SiI$_{3}$OCH(CH$_{3}$)$_{2}$ adsorbed on the Si-terminated C54 TiSi$_{2}$(111) surface | rev-vdW-DF2 | adsorption-induced change in zero-point energy: 0 eV | sum of net atomic Bader charges over the adsorbate: -0.05 e | ΔWF on adsorption, 1.36 nm² per adsorbate: -0.22 eV | maximum harmonic vibrational wavenumber of the adsorbate: 3025 cm⁻¹
a-Al$_{2}$O$_{3}$ surface, F surface density 7.2 nm⁻², ligand transfer F* + SiHCl(CH3)2 → H* + SiFCl(CH3)2, which hands H to a top Al atom (originally bonded to 2 O and 2 F), surface area of 1.11 nm² per cell | RPBE//r²SCAN+rVV10 (remark: not checked against measurements; one patch of a glass that a learned potential made; the surface is metastable, as it has a lower form) | adsorption energy of the reactant in the initial state, negative when bound: -0.05 eV | reaction energy ΔE = E(separated products) − E(separated reactants): 0.35 eV | reaction energy to the adsorbed products, referenced to the separated reactants, excluding desorption: 0.56 eV | desorption energy of the product molecule: -0.21 eV
fcc Rh Σ9 (221)[1$\bar{1}$0] symmetrical tilt grain boundary containing F, solute coverage 1.15 atoms/nm² | GGA-PBEsol (remark: the same calculation in r2SCAN missed its lab check) | most negative segregation energy among the sites, from the most stable site in bulk Rh (negative = attractive): -1.27 eV
cubic BAs (F$\bar{4}$3m), B vacancy ($\mathrm{V_{B}}$), lowest-energy configuration for each charge state | DD-r²SCAN (remark: the spin is unsure; not checked against measurements) | lowest principal value of the elastic dipole tensor for q = -1, E$_{F}$ = E$_{VBM}$ (positive = expansive): -4.6 eV | middle eigenvalue of the elastic dipole tensor, charge state -1, E$_{F}$ at the valence band maximum (positive for lattice expansion): -4.6 eV | most positive principal value of the elastic dipole tensor for charge state -1, Fermi level pinned at the VBM (positive for an expansive defect): 5.1 eV
CH$_{2}$NH$_{2}$(a) → CH$_{2}$(a) + NH$_{2}$(a) at the Si-terminated WSi$_{2}$(112) surface, tetragonal polymorph | optB88-vdW//rev-vdW-DF2 (remark: the same calculation in rev-vdW-DF2 missed its lab check) | intrinsic activation energy of the surface step, from the adsorbed reactant: 0.96 eV
2H-MoS$_{2}$, Ga substitutional on Mo ($\mathrm{Ga_{Mo}}$) | r²SCAN+rVV10 with HSE06 band edges (remark: this method missed its lab check) | charge-state transition level (0/-) referenced to the VBM: 0.48 eV | charge-state transition level (0/-) under the CBM: 1.00 eV
reaction RhH(PF3)4(g) + SiCl4(g) + 3/2 H2(g) → RhSi(s) + 4 PF3(g) + 4 HCl(g) | r²SCAN+rVV10//rev-vdW-DF2 (remark: this method missed its lab check, putting depositions too far uphill) | reaction energy without zero-point or thermal corrections: 4.23 eV | ΔG$_{rxn}$ (200 °C, each gas at 1 bar): 0.63 eV | ΔG$_{rxn}$ (300 °C, each gas at 1 bar): -0.06 eV | ΔG$_{rxn}$ (400 °C, each gas at 1 bar): -0.75 eV
a free-standing (201) film of 5 cation layers cut from antipolar orthorhombic (Pbca) Hf0.5Zr0.5O2, indexed on a 10.0 × 5.2 × 5.1 Å cell, Hf and Zr in alternate planes, bare | r²SCAN+rVV10 (remark: not checked against measurements; it may have no barrier to the lower form; only metastable) | mean Bader charge of the cations in cation layer 1 from the higher-vacuum-level face: 2.59 e | mean Bader charge of the cations in cation layer 2 from the higher-vacuum-level face: 2.65 e | mean Bader charge of the cations in cation layer 3 from the higher-vacuum-level face: 2.66 e | mean Bader charge of the cations in cation layer 4 from the higher-vacuum-level face: 2.65 e | mean Bader charge of the cations in cation layer 5 from the higher-vacuum-level face: 2.59 e
interfacial Pt in the Cu(111)/bcc-Ta(110) coincidence-lattice supercell, areal solute density 1/0.78 nm⁻², commensurate 14:10 surface cells, θ = 10.2°, ε(Ta) = 3.1%, -2.7% | GGA-PBEsol (remark: the same calculation in r2SCAN missed its lab check; an idealized interface, with no sites tried inside the Ta; the conductor would break within itself first) | Rice-Wang embrittlement energy per solute atom, signed negative for embrittlers and positive for cohesion enhancers, solute ending up on the Ta fracture surface: -0.06 eV
(0001)-oriented wurtzite-phase ZnO, surface-hydroxylated to 5.6 bridging OH groups/nm², surface O atom (bonded to 2 H and Zn; donating 2 H bonds to O; 0.5 Å above the adsorbate-free surface's top heavy atom) beside reacted acetic acid (split into C2H3O2 (on Zn) and H (on O)), surface coverage 0.92 nm⁻² | PBEsol ΔSCF on r²SCAN+rVV10 geometries (remark: the slab has an unscreened polarization field; the slab's own field lowers the top's lines by roughly 0.2 eV against the substrate's; other products may be lower) | O 1s binding energy (referenced to the vacuum level of the adsorbate-free surface, calibrated to one measured line): 536.22 eV | O 1s binding energy shift relative to the substrate peak: 2.69 eV
gas-phase reaction SiF3 → SiF2 + F | a collision-limit estimate on r²SCAN-D4//PBE0-D3(BJ) (remark: not checked against measurements) | upper bound on log10(k∞/s⁻¹) at 200 °C: -34.4 | upper bound on log10(k∞/s⁻¹) at 300 °C: -25.5 | upper bound on log10(k∞/s⁻¹) at 400 °C: -19.2
gaseous Ir(acac)(CO)2, 10 Pa in 100 Pa of N2, acac: acetylacetonate | unimolecular rate theory on PBE0-D3(BJ) (remark: the same calculation in ωB97M-V missed its lab check on main-group rates) | log10 of the upper limit to the total single-step unimolecular decomposition rate in s⁻¹ at 100 °C: -23.8 | log10 of the upper limit to the total single-step unimolecular decomposition rate in s⁻¹ at 200 °C: -14.8 | log10 of the upper limit to the total single-step unimolecular decomposition rate in s⁻¹ at 300 °C: -9.0 | log10 of the upper limit to the total single-step unimolecular decomposition rate in s⁻¹ at 400 °C: -5.0 | T at which k$_{uni}$,max = 0.01 s⁻¹ (upper bound, all one-step unimolecular decomposition channels): 500 °C
dissociative ionization of gaseous Zn(SH)$_{2}$ to Zn(SH)⁺ + SH + 2e⁻ by electron impact | ωB97M-V//ωB97X-D3(BJ) (remark: not checked against measurements) | thermochemical threshold at 0 K: 11.71 eV
gas-phase dissociation GeH3(SMe)⁻ → GeH2(SMe)⁻ + H | ωB97M-V//ωB97X-D3(BJ) (remark: not checked against measurements; the ion is at best metastable) | fragmentation energy at 0 K: 1.11 eV
fluorine interstitial defect in amorphous In-Ga-Zn oxide of metal composition In:Ga:Zn = 5:1:6, -1 charge state, F as fluoride coordinated to Zn (2.12 Å) and In (2.12 Å) | r²SCAN (remark: a learned potential made the glass) | harmonic wavenumber of the highest localised defect vibration (host immobilised): 390 cm⁻¹ | atoms-in-molecules (AIM) charge on that fluorine atom: -0.79 e
amorphous SiCN:H dielectric whose H atomic fraction is 21% (represented by Si$_{46}$N$_{32}$C$_{26}$H$_{28}$), reaction Si-C + H2O → Si-OH + H-C of one molecule with one Si-C bond, search over bonds of this kind, lowest result | r²SCAN on r²SCAN+rVV10 geometries (remark: barely checked against measurements; the glass is a bond-switching model; this glass's gap and easiest reactions may be those of defects; probably about 0.2 eV too low, to judge by coupled cluster on molecules) | barrier height ΔE‡ relative to the infinitely separated molecule and glass: 0.35 eV